| formula | symmetry | case | functional | calculated energy band gap [eV] |
|---|---|---|---|---|
| In2Cu2MgS5 | P1, triclinic | ordered Cm structure | MS1 | 0.40 |
| PdTiSi | P63mc, hexagonal | - | HSE06 hybrid DFT | 0.00 |